{"compound": "Rb2Te3", "space_group": "#62", "method": "DFT-HSE06", "HSE06 BTE lattice thermal conductivity κ_L in the best-conducting direction at room temperature [W/m-K]": 0.35, "HSE06 gain in phonon thermal conductivity at room temperature on removing isotope scattering [%]": 0.5}
{"compound": "Ba2ZnSe3", "space_group": "#62", "method": "DFT-HSE06", "HSE06 BTE lattice thermal conductivity κ_L in the best-conducting direction at room temperature [W/m-K]": 1.63}
{"compound": "LaInS3", "space_group": "#62", "system": "temperature: 300", "method": "DFT-HSE06", "HSE06 BTE lattice thermal conductivity κ_L in the best-conducting direction at room temperature [W/m-K]": 2.06, "directionally averaged lattice thermal conductivity κ_L of the isotopically pure crystal at room temperature from the HSE06 phonon BTE [W/m-K]": 1.74, "four-phonon scattering fraction for heat-carrying phonons at room temperature (BTE, HSE06) [%]": 5.0, "phonon MFP at 50% of cumulative κ_L at room temperature from the HSE06 Boltzmann transport equation [nm]": 16.8, "lattice thermal conductivity κ_a at room temperature (Boltzmann transport, HSE06 hybrid functional) [W/m-K]": 1.53, "lattice thermal conductivity along the b axis at room temperature from the Boltzmann transport equation with HSE06 [W/m-K]": 2.06}
{"compound": "Ba2CrNbO6", "space_group": "#166", "system": "temperature: 300", "method": "DFT-HSE06", "remark": "without scattering by spins", "HSE06 BTE lattice thermal conductivity κ_L in the best-conducting direction at room temperature [W/m-K]": 3.46, "directionally averaged lattice thermal conductivity κ_L of the isotopically pure crystal at room temperature from the HSE06 phonon BTE [W/m-K]": 3.28, "lattice thermal conductivity κ_a at room temperature (Boltzmann transport, HSE06 hybrid functional) [W/m-K]": 3.18, "lattice thermal conductivity along the b axis at room temperature from the Boltzmann transport equation with HSE06 [W/m-K]": 3.18, "lattice part of the thermal conductivity parallel to c at room temperature (Boltzmann transport theory, HSE06 hybrid DFT) [W/m-K]": 3.46}
{"compound": "zincblende beryllium selenide", "system": "temperature: 300", "method": "DFT-HSE06", "HSE06 BTE lattice thermal conductivity κ_L in the best-conducting direction at room temperature [W/m-K]": 109.45, "directionally averaged lattice thermal conductivity κ_L of the isotopically pure crystal at room temperature from the HSE06 phonon BTE [W/m-K]": 279.87, "four-phonon scattering fraction for heat-carrying phonons at room temperature (BTE, HSE06) [%]": 8.0, "phonon MFP at 50% of cumulative κ_L at room temperature from the HSE06 Boltzmann transport equation [nm]": 138.4, "lattice thermal conductivity κ_a at room temperature (Boltzmann transport, HSE06 hybrid functional) [W/m-K]": 109.45, "lattice thermal conductivity along the b axis at room temperature from the Boltzmann transport equation with HSE06 [W/m-K]": 109.45}
{"compound": "CuMnO2", "space_group": "C2/m", "system": "temperature: 300", "method": "DFT-HSE06", "remark": "without scattering by spins", "HSE06 BTE lattice thermal conductivity κ_L in the best-conducting direction at room temperature [W/m-K]": 32.51, "directionally averaged lattice thermal conductivity κ_L of the isotopically pure crystal at room temperature from the HSE06 phonon BTE [W/m-K]": 24.81, "lattice thermal conductivity κ_a at room temperature (Boltzmann transport, HSE06 hybrid functional) [W/m-K]": 9.71, "lattice thermal conductivity along the b axis at room temperature from the Boltzmann transport equation with HSE06 [W/m-K]": 32.51, "lattice part of the thermal conductivity parallel to c at room temperature (Boltzmann transport theory, HSE06 hybrid DFT) [W/m-K]": 30.84}
{"compound": "strontium scandate", "space_group": "#63", "system": "temperature: 300", "method": "DFT-HSE06", "HSE06 BTE lattice thermal conductivity κ_L in the best-conducting direction at room temperature [W/m-K]": 10.72, "directionally averaged lattice thermal conductivity κ_L of the isotopically pure crystal at room temperature from the HSE06 phonon BTE [W/m-K]": 8.31, "four-phonon scattering fraction for heat-carrying phonons at room temperature (BTE, HSE06) [%]": 6.6, "phonon MFP at 50% of cumulative κ_L at room temperature from the HSE06 Boltzmann transport equation [nm]": 29.0, "lattice thermal conductivity κ_a at room temperature (Boltzmann transport, HSE06 hybrid functional) [W/m-K]": 10.72, "lattice thermal conductivity along the b axis at room temperature from the Boltzmann transport equation with HSE06 [W/m-K]": 6.65}
{"compound": "FeCrWO6", "space_group": "#102", "system": "temperature: 300", "method": "DFT-HSE06", "remark": "without scattering by spins", "HSE06 BTE lattice thermal conductivity κ_L in the best-conducting direction at room temperature [W/m-K]": 8.20, "directionally averaged lattice thermal conductivity κ_L of the isotopically pure crystal at room temperature from the HSE06 phonon BTE [W/m-K]": 7.99, "lattice thermal conductivity κ_a at room temperature (Boltzmann transport, HSE06 hybrid functional) [W/m-K]": 8.20, "lattice thermal conductivity along the b axis at room temperature from the Boltzmann transport equation with HSE06 [W/m-K]": 8.20, "lattice part of the thermal conductivity parallel to c at room temperature (Boltzmann transport theory, HSE06 hybrid DFT) [W/m-K]": 7.48}